First-principles data

reactant complex of the gas-phase reaction Al(CH3CH(CH3)O)(CH3)2 + SiF(OH)(OSiH3)2 → Al(OSiF(OSiH3)2)(CH3CH(CH3)O)(CH3) + CH4, singlet; second reactant: a molecular model of a silanol beside a fluoride; surface modeled: silica
functional: ωB97X-D3(BJ)
entropy relative to the separated reactants at 298 K and 1 bar: -252.2 J/(mol K)
Hirshfeld group charge Q of the atoms originating from the first reactant: -0.16 e

the product complex of the gas-phase ligand exchange PtCl2(CO)2 + Zn(C2H5)2 → Pt(C2H5)Cl(CO)2 + Zn(C2H5)Cl, singlet
functional: ωB97X-D3(BJ)
entropy relative to the separated reactants at 298 K and 1 bar: -174.8 J/(mol K)
r_Cl–Zn (extra reactant–reactant bond): 2.52 Å
MBO of the extra Cl–Zn bond between the two reactants: 0.34
Hirshfeld group charge Q of the atoms originating from the first reactant: -0.07 e

product complex of the gas-phase silylation Ru(dmpd)2 + SiH4 → Ru(SiH3)(dmpd) + Hdmpd, singlet; Hdmpd: 2,4-dimethyl-1,3-pentadiene, dmpd: 2,4-dimethylpentadienyl
functional: ωB97X-D3(BJ)
entropy relative to the separated reactants at 298 K and 1 bar: -150.3 J/(mol K)
length of the shorter additional bond between the reactants (C-Si): 2.84 Å
C–Si Mayer bond order (shorter extra bond linking the reactants): 0.12
carbon–silicon interatomic distance (longer additional reactant–reactant bond): 2.90 Å
C-Si Mayer bond index for the longer of the additional bonds between the reactant fragments: 0.13
Hirshfeld group charge Q of the atoms originating from the first reactant: 0.15 e

reactant complex of the gas-phase addition Ta((CH3)3CN)(N(CH3)2)3 + BH3 → TaH(BH2NC(CH3)3)(N(CH3)2)3, singlet spin state
functional: ωB97X-D3(BJ)
entropy relative to the separated reactants at 298 K and 1 bar: -158.8 J/(mol K)
r_Ta–B (extra reactant–reactant bond): 2.41 Å
MBO of the extra Ta–B bond between the two reactants: 0.28
r_N–B (extra reactant–reactant bond): 1.56 Å
MBO of the extra N–B bond between the two reactants: 0.84
Hirshfeld group charge Q of the atoms originating from the first reactant: 0.20 e

reactant-side complex in the gas-phase protolytic ligand exchange TiF4 + CH3CH(CH3)OH → Ti(CH3CH(CH3)O)F3 + HF, singlet spin state
functional: ωB97X-D3(BJ)
entropy relative to the separated reactants at 298 K and 1 bar: -151.7 J/(mol K)
Hirshfeld group charge Q of the atoms originating from the first reactant: -0.25 e

the reactant complex of the gas-phase abstraction Ru(C6H6)(chd) + OH → Ru(cyclo[CH2CHCHCHCHCH])(C6H6) + H2O, doublet; chd: 1,3-cyclohexadiene
functional: ωB97X-D3(BJ)
entropy relative to the separated reactants at 298 K and 1 bar: -148.0 J/(mol K)
r_Ru–O (extra reactant–reactant bond): 1.94 Å
MBO of the extra Ru–O bond between the two reactants: 0.89
Hirshfeld group charge Q of the atoms originating from the first reactant: 0.32 e
total spin population on the atoms of the first reactant: 0.85

the reactant complex of the gas-phase ligand exchange InCl3 + Zn(C2H5)2 → In(C2H5)Cl2 + Zn(C2H5)Cl, singlet
functional: ωB97X-D3(BJ)
entropy relative to the separated reactants at 298 K and 1 bar: -172.6 J/(mol K)
r_In–C (extra reactant–reactant bond): 2.66 Å
MBO of the extra In–C bond between the two reactants: 0.23
Hirshfeld group charge Q of the atoms originating from the first reactant: -0.02 e

product complex of the gas-phase reaction CoCp(CO)2 + Si(NH2)4 → Co(NH2)(CO)2 + Si(NH2)3(cyclo[CHCHCHCHCH]), singlet; second reactant: a molecular model of an amino group; surface modeled: silicon nitride
functional: ωB97X-D3(BJ)
entropy relative to the separated reactants at 298 K and 1 bar: -199.3 J/(mol K)
r_Co–N (extra reactant–reactant bond): 1.98 Å
MBO of the extra Co–N bond between the two reactants: 0.60
Hirshfeld group charge Q of the atoms originating from the first reactant: -0.06 e

product complex of the gas-phase protolysis IrCp(CO)2 + CH3OH → Ir(CH3O)(CO)2 + CpH, singlet spin state
functional: ωB97X-D3(BJ)
entropy relative to the separated reactants at 298 K and 1 bar: -156.6 J/(mol K)
Hirshfeld group charge Q of the atoms originating from the first reactant: 0.21 e

product complex of the gas-phase reaction Hf(N(CH3)2)3Cp + C6H5OH → Hf(OC6H5)(N(CH3)2)2Cp + HN(CH3)2, singlet; second reactant: a molecular model of a phenolic hydroxyl; surface modeled: an oxidised carbon mask, or a resist
functional: ωB97X-D3(BJ)
entropy relative to the separated reactants at 298 K and 1 bar: -212.4 J/(mol K)
Hirshfeld group charge Q of the atoms originating from the first reactant: 0.18 e

the reactant complex of the gas-phase ligand exchange InCl3 + AlH(CH3)2 → InHCl2 + Al(CH3)2Cl, singlet
functional: ωB97X-D3(BJ)
entropy relative to the separated reactants at 298 K and 1 bar: -170.8 J/(mol K)
r_In–C (extra reactant–reactant bond): 2.25 Å
MBO of the extra In–C bond between the two reactants: 0.63
Hirshfeld group charge Q of the atoms originating from the first reactant: -0.07 e

reactant complex of the gas-phase oxidative addition Mo(CH2CHCH2)Cp(CO) + NH3 → MoH(CH2CHCH2)(NH2)Cp(CO), singlet spin state
functional: ωB97X-D3(BJ)
entropy relative to the separated reactants at 298 K and 1 bar: -151.9 J/(mol K)
Hirshfeld group charge Q of the atoms originating from the first reactant: -0.23 e